DFT results

## AuIn2Sn2Sb in R3m, No. 160
PET-MAD-S 1.6 (machine-learned potential) results
remark: without LO-TO splitting
top optical phonon: 135 cm⁻¹

## diamond (C), at p = 2 GPa
PBE results
remark: without LO-TO splitting
top optical phonon: 1297 cm⁻¹
measured: C (diamond, Fd-3m) at ambient pressure: highest zone-centre phonon 1331 cm⁻¹ (Raman)

## ordered Hg0.5Zn0.5Se0.5Te0.5 in P3m1, No. 156
PBE results
remark: without LO-TO splitting
top optical phonon: 193 cm⁻¹

## BaMg3Al2Nb2O12 in I4mm, No. 107
PBEsol results
remark: without LO-TO splitting
top optical phonon: 942 cm⁻¹

## CaMg2N2 in P-3m1, No. 164
SevenNet-l3i5 (machine-learned potential) results
remark: without LO-TO splitting
top optical phonon: 490 cm⁻¹

## MoSeTe in P-6m2, No. 187, uniaxially strained by +2.25% along [1-100], zero transverse strain
PBE+D3(BJ) results
remark: without LO-TO splitting
top optical phonon: 333 cm⁻¹

## Mg2ZnO3 in C2/m, No. 12, -3% biaxial strain parallel to (001), zero out-of-plane strain
PBEsol results
remark: without LO-TO splitting
top optical phonon: 622 cm⁻¹

## W8CoPdSi2 in P422, No. 89
SevenNet-0 (machine-learned potential) results
remark: without LO-TO splitting
top optical phonon: 472 cm⁻¹

## GeSi7 in Pmm2
LDA results
remark: without LO-TO splitting
top optical phonon: 512 cm⁻¹

## Au2AlSn in P-6m2
revPBE results
remark: without LO-TO splitting
top optical phonon: 187 cm⁻¹

## LaYSc2O6 in P4/mmm, No. 123
SevenNet-0 (machine-learned potential) results
remark: without LO-TO splitting
top optical phonon: 767 cm⁻¹

## Mg4Bi2Se in P4/mmm, No. 123
LDA results
remark: without LO-TO splitting
top optical phonon: 266 cm⁻¹

## Zr2Mo5CrN8 in P2/m, No. 10
PET-OMat-S (machine-learned potential) results
remark: without LO-TO splitting
top optical phonon: 579 cm⁻¹

## Ge2Sc2Te5 in P-3m1, No. 164
LDA results
remark: without LO-TO splitting
top optical phonon: 248 cm⁻¹

## YGa5Al2O12 in R3, No. 146
GFN1-xTB (tight binding) results
remark: without LO-TO splitting
top optical phonon: 623 cm⁻¹

## PtNiSi in F-43m, No. 216
PBEsol results
remark: without LO-TO splitting
top optical phonon: 374 cm⁻¹

## Si2CGe in I-42d, No. 122
PBEsol results
remark: without LO-TO splitting
top optical phonon: 702 cm⁻¹

## ordered Rb0.5K0.5AsF6 in P-1, No. 2
PBEsol results
remark: without LO-TO splitting
top optical phonon: 706 cm⁻¹

## MgZnNF in P-6m2, No. 187
PBE+D3 results
remark: without LO-TO splitting
top optical phonon: 451 cm⁻¹

## SiI4 in P-43m
r2SCAN+D3(BJ) results
remark: without LO-TO splitting
top optical phonon: 386 cm⁻¹

## FeSb in P63/mmc
PBEsol results
remark: without LO-TO splitting
top optical phonon: 254 cm⁻¹

## Al3PAs2 in P3m1
PBE+D3(BJ) results
remark: without LO-TO splitting
top optical phonon: 435 cm⁻¹

## ordered NiGe0.5Si0.5 in P2_1/m, No. 11
PET-OMat-S (machine-learned potential) results
remark: without LO-TO splitting
top optical phonon: 374 cm⁻¹

## CuZn5O6 in P-4m2, No. 115
SevenNet-l3i5 (machine-learned potential) results
remark: without LO-TO splitting
top optical phonon: 526 cm⁻¹